First-principles data

Within HISS, monoclinic Ba2Ir2Al7In in #10 is found to have a ΔH_mix relative to BaIrIn4 (Pmma) and BaIrAl4 (Pmma) of 62.04 meV atom⁻¹.